- Ba2Pt (P42/mnm): r2SCAN nearest neighbours (Ba–Pt) 3.15 Å
- orthorhombic Mg3Zn9Al2 (Immm): r2SCAN colour CIELAB (L*) 90, colour CIELAB (a*) -2, colour CIELAB (b*) -2, colour CIELAB (C*) 3
- CaMgZn (Pnma): r2SCAN interband ε2 (3 eV) 4.6, interband ε2 (5 eV) 3.5
- hexagonal Sc5Ag3 (P6_3/mcm): r2SCAN field gradient Vzz (Ag) 4.26 ×10²¹ V/m², field gradient's asymmetry (Ag) 0.27
- tetragonal CrHfN2 (I4_1/amd): r2SCAN volume 10.6 Å³ per atom
- monoclinic Li5Co3O8 (C2/m): r²SCAN+U hole mass (at 8° from the normal to the bc plane) 2.4 m_e, hole mass (along b) 8.2 m_e, hole mass (at 8° from c) 8.8 m_e
- MnAs2Se4 (C2/m): r²SCAN+rVV10 formation energy -0.34 eV per atom
- CoPd3Zn4 (P4/mmm): r2SCAN net magnetic moment 0.00 μB per atom
- monoclinic Ca2HfVO6 (C2/m): r²SCAN+U largest spin moment within a sphere 0.78 μB
- monoclinic CsRbSiSeS2 (C2/m): HSE06 calculated least direct gap 3.74 eV, calculated band gap with spin-orbit coupling 3.63 eV
- monoclinic NbW6Mo3 (P2_1/m): r2SCAN mean Bader basin volume (Nb) 13.6 Å³, mean Bader basin volume (W) 16.9 Å³, mean Bader basin volume (Mo) 15.1 Å³
- orthorhombic Ba2Rh5As4 (Fmmm): r2SCAN mean Bader charge (Ba) 1.31 e, mean Bader charge (Rh) -0.34 e, mean Bader charge (As) -0.23 e
- tetragonal MgMn5S8 (I-4m2): r2SCAN nearest neighbours (Mn–S) 2.35 Å, nearest neighbours (Mg–S) 2.42 Å
- orthorhombic Ga4SnSe7 (Pmn2_1): r²SCAN+rVV10 formation energy -0.65 eV per atom
- tetragonal Zn6Sb (P4/mmm), 121Sb Mössbauer resonance: r2SCAN isomer shift against InSb (Sb) -1.19 mm/s, quadrupole coupling (Sb) -6.57 mm/s, field gradient Vzz (Sb) 15.0 ×10²¹ V/m², field gradient's asymmetry (Sb) 0.00
- Ba2Rh2Zn3 (C2/m): r2SCAN states at the Fermi level per eV per atom of its element (Ba 5d) 0.63, states at the Fermi level per eV per atom of its element (Rh 4d) 0.49, states at the Fermi level per eV per atom of its element (Zn 3d) 0.011